Crystal	Space group	Method	Remark	ΔHf [eV per atom]	experiment
LiNbO3-type MgSnO3	-	PBEsol	-	-2.20	-
AgCuV2O4	No. 187	optB86b-vdW	doubtful: it includes the strain energy of another functional's geometry	-1.71	-
Rb2TiBr4Cl2	No. 139	LDA	doubtful: it includes the strain energy of another functional's geometry	-1.85	-
KNa2Ag3SbP	No. 160	PBEsol	-	-0.28	-
HgSn2ZnTe4	No. 12	HSE06	-	-0.21	-
VRuCuAu	No. 47	LDA	doubtful: it includes the strain energy of another functional's geometry	0.05	-
Cu2Ga2STe3	No. 5	r²SCAN+D3(BJ)-ATM	doubtful: it includes the strain energy of another functional's geometry	-0.41	-
SnZnO2	No. 141	LDA	doubtful: it includes the strain energy of another functional's geometry	-1.20	-
BaPtTeO6	No. 149	r²SCAN+D3(BJ)	-	-1.59	-
RbLi2InBrCl5	No. 1	PBEsol	-	-1.63	-
In2Ga2SSe3	Cm	rMS-RPBEl	doubtful: it includes the strain energy of another functional's geometry	-0.48	-
Hf4AuC2S	No. 187	MACE-MPA-0 (machine-learned potential)	-	-1.07	-
orthorhombic NiSi	No. 62	LAK	doubtful: it includes the strain energy of another functional's geometry	-0.32	formation enthalpy = -20.6 kcal/mol (298 K)
BaSr2MgSi2O8	P-3m1	SevenNet-l3i5 (machine-learned potential)	-	-2.98	-
Hf8Ir2AgAu	No. 139	HSE06	-	-0.51	-
CaBiO2Cl	No. 63	PBEsol	-	-2.07	-